First-principles data

CsRbHg₃Sn₂S₈ (space group P1) was studied in r2SCAN+D3(BJ)-ATM, where its energy of formation equals -0.71 eV/atom.
The point defect Ti_Ta in ordered Ta₀.₅Nb₀.₅W₂ (space group P3̄m1) (1 out of 6) was studied in DFT-r2SCAN, where its density of states within about 0.4 eV of the Fermi level equals 0.525 states/eV per atom.
Within DFT-r2SCAN, the point defect Al_Si in CeSi₂ (space group I4₁/amd) (1 out of 20) is found to have a substitution energy of 0.18 eV.
Within r2SCAN+rVV10, the point defect C_N in La₂NiN₂ (space group I4/mmm) (1 out of 10) (remark: doubtful: the average over energy may be far from the value at the Fermi level itself, and can even change the other way) is found to have a density of states within about 0.4 eV of the Fermi level of 0.466 states/eV per atom.